Simulation summary

Compound & Space group & System & Theory & Remark & Result \\
\hline
In5GaAs6 & P3m1 & - & PET-OMat-S (machine-learned potential) & - & heat of formation -0.23 eV/atom \\
Hf₃TiS₈ & P2/m & - & PBE+D3(BJ) & - & frequency of the lowest Γ-point optical mode (negative values denote imaginary frequencies) 31.61 cm^-1 \\
AgInSn & Cm & same cell size and shape as CuInSn & GGA-PBEsol & - & density of states within about 0.2 eV of the Fermi energy 0.327 states/eV per atom; average electron speed at the Fermi level 11.34 10⁵ m/s \\
wurtzite SnC & P6₃mc & - & rev-vdW-DF2 & - & density 6.685 g/cm^3; mean nearest-neighbour (NN) spacing 2.191 Å; length of lattice vector a 3.576 Å; c 5.863 Å; smallest separation between any tin atom and another atom 2.191 Å \\
RuCo₃Ni₂ & Pmmm & - & GGA-PBEsol & - & net spin moment 1.01 μ_B/atom \\
WMoS₄ & R3m & (0001) biaxial strain, ε = +1.2% & PBE+D3(BJ) & - & average volume per atom 17.6 Å³ per atom \\
Bi₂Al₂As₃Br₃ & - & 2D form & HSE06@PBE & doubtful & IP 5.50 eV \\
Co₃Pd & P3̄m1 & - & MEAM (force field) & - & frequency of the lowest Γ-point optical mode (negative values denote imaginary frequencies) 25.90 cm^-1 \\
CoNi₃Si₈ & P4/mmm & (001) biaxial strain, ε = +1% & GGA-PBE & - & length of lattice vector a 3.872 Å; c 10.65 Å; density 4.780 g/cm^3; mean nearest-neighbour (NN) spacing 2.336 Å; d_min(Co–first shell) 2.333 Å; maximum distance from Co to its first-shell neighbors 2.333 Å \\
PtFe₂ & P3̄m1 & - & GGA-PBEsol & - & density of states within about 0.2 eV of the Fermi energy 1.072 states/eV per atom; average electron speed at the Fermi level 2.903 10⁵ m/s; spin polarization near the Fermi level -65.68 %; maximum site-projected spin moment 2.772 Bohr magnetons \\
GeSe & P6₃/mmc & - & vdW-DF-cx & - & density of states within about 0.4 eV of the Fermi energy 0.133 states/eV per atom; ΔE relative to the B1 phase 72.14 meV atom⁻¹ \\
CuIn2SnO6 & P-6m2 & on the lattice of CdIn2SnO6 & GGA-PBEsol & - & mean nearest-neighbour (NN) spacing 2.096 Å; ⟨d⟩ from the Cu site to its 3 NNs 2.059 Å \\